First-principles data

r2SCAN predicts that VNi$_4$Ga$_3$ (#123) has a largest local spin moment inside an integration sphere of 1.23 μB.
r2SCAN predicts that SmCdGa (P-62m) has an ε$_2$ at 3 eV excluding the intraband (Drude) term of 16 and an ε$_2$ at 5 eV excluding the intraband (Drude) term of 7.5.